[r²SCAN+rVV10] NaIn2Ga [Pnma]: net magnetization = 0.00 Bohr magnetons per atom